PBEsol run on Ag3Cu3Sn2 [No. 38], (001) in-plane biaxial strain of +1.6% finished: lattice constant a = 4.528 angstrom, cell parameter along the b axis = 5.883 angstrom, length of lattice vector c = 9.829 angstrom, crystallographic density Dx = 9.534 g/cc, average nearest-neighbor distance = 2.717 angstrom, min. Ag–1NN distance = 2.730 angstrom
PBE run on Fe6BP [No. 5] finished: lattice constant a = 12.37 angstrom, cell parameter along the b axis = 4.290 angstrom, length of lattice vector c = 8.521 angstrom, conventional-cell β = 132.2 deg
PBEsol run on Nb4CN3 [No. 164], ε_[0001] = +1%, uniaxial finished: lattice constant a = 3.051 angstrom, length of lattice vector c = 10.75 angstrom, crystallographic density Dx = 8.161 g/cc, average nearest-neighbor distance = 2.184 angstrom, min. N–1NN distance = 2.190 angstrom, largest N–ligand distance in the first coordination shell = 2.296 angstrom
PBE run on Zr2NiSiP [C2/m] finished: lattice constant a = 9.785 angstrom, cell parameter along the b axis = 3.824 angstrom, length of lattice vector c = 9.606 angstrom, conventional-cell β = 119.1 deg
PBE run on Cu2InGaSe4 [No. 82] finished: lattice constant a = 5.772 angstrom, length of lattice vector c = 11.56 angstrom, crystallographic density Dx = 5.411 g/cc, average nearest-neighbor distance = 2.469 angstrom
PBE+D3(BJ) run on WSTe [No. 186] finished: lattice constant a = 3.319 angstrom, length of lattice vector c = 12.83 angstrom, crystallographic density Dx = 9.318 g/cc, average nearest-neighbor distance = 2.523 angstrom
r2SCAN+D3(BJ) run on H2O [No. 102] finished: lattice constant a = 3.349 angstrom, length of lattice vector c = 3.157 angstrom, crystallographic density Dx = 1.689 g/cc, average nearest-neighbor distance = 0.984 angstrom [experiment: H2O (ice Ih, P63/mmc): density = 0.92 g/cm³ (273 K)]
PBEsol run on Fe2CoNi [No. 119] finished: lattice constant a = 3.466 angstrom, length of lattice vector c = 7.200 angstrom, crystallographic density Dx = 8.803 g/cc, average nearest-neighbor distance = 2.451 angstrom, min. Co–1NN distance = 2.451 angstrom, largest Co–ligand distance in the first coordination shell = 2.499 angstrom
PBE run on HFeSe2 [Pnnm] finished: lattice constant a = 5.280 angstrom, cell parameter along the b axis = 5.907 angstrom, length of lattice vector c = 3.670 angstrom, crystallographic density Dx = 6.234 g/cc, average nearest-neighbor distance = 1.887 angstrom, min. Fe–1NN distance = 2.406 angstrom
PBEsol run on Li2PbHfSe4 [No. 25], P = 2 GPa finished: lattice constant a = 3.842 angstrom, cell parameter along the b axis = 5.394 angstrom, length of lattice vector c = 8.373 angstrom, crystallographic density Dx = 6.848 g/cc, average nearest-neighbor distance = 2.676 angstrom, min. Se–1NN distance = 2.618 angstrom
PBE run on Y3Sc3InN7 [No. 160] finished: lattice constant a = 3.347 angstrom, length of lattice vector c = 56.73 angstrom, crystallographic density Dx = 5.562 g/cc, average nearest-neighbor distance = 2.342 angstrom, min. In–1NN distance = 2.363 angstrom, largest In–ligand distance in the first coordination shell = 2.363 angstrom
PBE+D3(BJ) run on W3MoS2Se6 [No. 6], ε_[010] = -1.5%, uniaxial finished: lattice constant a = 5.637 angstrom, cell parameter along the b axis = 3.200 angstrom, length of lattice vector c = 12.68 angstrom, crystallographic density Dx = 8.604 g/cc, average nearest-neighbor distance = 2.465 angstrom, min. W–1NN distance = 2.400 angstrom